DFT results

r2SCAN+rVV10 predicts that RuCp2 adsorbed on Ru(0001), with a quarter layer of O in hcp hollows (2×2) (coverage 0.99 per nm², intact) (remark: not checked against measurements) has an adsorption energy, defined as E(adsorbate/surface) − E(surface) − E(free adsorbate) of -1.08 eV.
HSE06 ΔSCF on r2SCAN+rVV10 geometries gives a Cl atom (bonded to In of the surface; accepting an H bond from O) of reacted HCl (split into Cl (on In) and H (on O)) on amorphous InGaZnO4 with 6.9 OH per nm² (coverage 0.86 per nm²) (remark: its lab check passed, but had no case like this; one small patch, and a learned potential made the glass; the surface is metastable, as it has a lower form; other products may be lower) a Cl 2p3/2 core-level binding energy (CLBE, from the surface's pre-adsorption vacuum level, aligned to one measured peak) of 203.50 eV.
r2SCAN-D4//PBE0-D3(BJ) gives the gas-phase reaction ZnMe2(NH3) → ZnMe2 + NH3 (remark: not checked against measurements) a ΔH$_{diss}$(298 K) of the bond of 28.1 kJ/mol.
scalar-relativistic CCSD(T) gives an isolated neutral Si–Si atom pair (lowest electronic state found, relative to the separate atoms) (remark: not checked against measurements) a V(r = 0.125 Å) of 10031.8 eV, a V(r = 0.15 Å) of 7380.9 eV, a V(r = 0.2 Å) of 4322.3 eV, a V(r = 0.25 Å) of 2715.8 eV, a V(r = 0.3 Å) of 1814.6 eV and a V(r = 0.35 Å) of 1283.7 eV.
r2SCAN+rVV10 predicts that a substrate-free film with 6 layers of cations cut parallel to (100) from a theta-phase Al$_2$O$_3$ crystal (C2/m) (indexed on a 11.8 × 2.9 × 5.6 Å cell, 2×1 cell, with 2 NH3 taken up on each face per 33 Å² cell) (remark: not checked against measurements; some molecules are loosely bound and turn easily; sensitive to the arrangement of H; the k-mesh can miss a band edge) has an average bulk-based EA of the two surfaces of -0.59 eV.
r2SCAN meta-GGA gives GaAs in F-43m (under a constant hydrostatic tension of 2 GPa, in tension along [100], other stresses relaxed, stress and strain counted from the hydrostatic state) a true stress in tension at 1% strain of 0.85 GPa, a true stress in tension at 2.5% strain of 2.16 GPa, a true stress in tension at 5% strain of 4.37 GPa, a true stress in tension at 7.5% strain of 6.60 GPa, a true stress in tension at 10% strain of 8.78 GPa and a true stress in tension at 12.5% strain of 10.9 GPa.
DFT (PBEsol) predicts that the perovskite phase of BaCeO$_3$ (stress-free, space group Pnma, pseudocubic axes a ≤ b ≤ c) (remark: the same calculation in r2SCAN+rVV10 missed its lab check) has a frequency of the soft mode polarized along a of 89 cm-1, a soft-mode frequency ω$_s$ in the b direction of 105 cm-1, a polar soft-mode frequency ω$_{SM}$ along c of 105 cm-1, a soft-mode fraction of the ionic dielectric tensor component ε$_{ion}$,aa of 0.14, a relative weight of the soft mode in the phonon part of the permittivity (E ∥ b) of 0.17 and a soft-mode share of the c-axis lattice permittivity of 0.17.
r2SCAN+rVV10 predicts that the etch step (*Si)CF3 → *SiF + CF2(g) (CF2 leaving; once the site has reacted with 2 F2; C in place of the reacting Si atom) on F-Si(100) surface (2×1, 1 F on each dimer atom) (1.18 nm² cell) (remark: may include the relief of strain in an etched pit; other bonds change too) has a new Si-F bond length in the product of 1.61 angstrom.
PBE0-D3(BJ)//ωB97X-D3(BJ) predicts that the EI fragmentation Mo(NH$_2$)$_3$ + e⁻ → [NH$_2$]⁺ + Mo(NH$_2$)$_2$ + 2e⁻ (gas phase) (remark: not checked against measurements) has a thermodynamic threshold energy at 0 K of 14.62 eV.
PBE0-D3(BJ)//ωB97X-D3(BJ) predicts that H⁻ formation from gaseous BHBr by electron-induced ion-pair dissociation, leaving BBr⁺ (remark: not checked against measurements) has a thermodynamic threshold energy at 0 K of 11.82 eV.
LC-ωPBE-D3(BJ)/SMD//B3LYP-D4 gives the aqueous reaction H2O + B(OH)2(NHSiH3) → SiH3(NH2) + B(OH)3 (undissociated molecules at 1 mol/L in pure water, no explicit solvent) (remark: checked against only a few measurements) a Δ$_r$G(25 °C) of -24.4 kJ/mol.
ωB97M-V//ωB97X-D3(BJ) predicts that the gas-phase dissociative ionization e⁻ + Ir(PH3) → Ir⁺ + PH3 + 2 e⁻ (remark: not checked against measurements; a ground state's spin is unsure) has a thermodynamic threshold energy at 0 K of 10.81 eV.